At the r²SCAN+rVV10 level, a free-standing ZrO₂ slab (parent phase: tetragonal P42/nmc, orientation: (101), cation layers: 3) (orientation given for a 3.6 × 3.6 × 5.2 Å bulk cell, top and bottom each with 4 × (O exchanged for 2 F) per 45 Å²) (remark: not checked against measurements; it may have no barrier to the lower form; only metastable; the k-mesh can miss a band edge) shows an ionisation potential averaged over the two faces of 10.29 eV, an EA (average of both surfaces) of 5.40 eV and a calculated E_gap (counting any surface states) of 4.89 eV. According to HSE06 on r²SCAN+rVV10 geometries, a free-standing (001) film of 2 cation layers cut from polar orthorhombic (Pca21) HfO2 (polar axis c, with 1 × (OH⁻ added on the positive face and H⁺ added on the negative face) per 26 Å² cell) (remark: not checked against measurements; sensitive to the arrangement of H; the k-mesh can miss a band edge) has an ionization potential of the positively poled surface of 7.44 eV, a VBM depth below the vacuum level of the negative polar face of 7.14 eV, a depth of the conduction band minimum below the vacuum level of the positive polar face of 2.38 eV, an electron affinity (negative polarization face) of 2.08 eV and a calculated E_gap (counting any surface states) of 5.06 eV. According to HSE06 on r²SCAN+rVV10 geometries, a substrate-free Hf₀.₅Zr₀.₅O₂ film with a thickness of 3 cation layers, cut parallel to the (001) plane of the polar Pca21 crystal (polar c axis, layer-by-layer Hf/Zr ordering, no adsorbates) (remark: not checked against measurements; it may have no barrier to the lower form; only metastable; the k-mesh can miss a band edge) has an ionization potential of the positively poled surface of 5.40 eV, a VBM depth below the vacuum level of the negative polar face of 7.98 eV, a depth of the conduction band minimum below the vacuum level of the positive polar face of 2.07 eV, an electron affinity (negative polarization face) of 4.64 eV and a calculated E_gap (counting any surface states) of 3.34 eV.